{"compound": "Co3Zn", "space_group": "P4/mmm", "system": "(110) surface, 3.6 Å film", "method": "r2SCAN", "net magnetization [Bohr magnetons per atom]": 1.42}
{"compound": "LiTbSe2(11-20) surface", "space_group": "R-3m", "system": "6.0 Å film", "method": "r2SCAN", "net magnetization [Bohr magnetons per atom]": 1.50}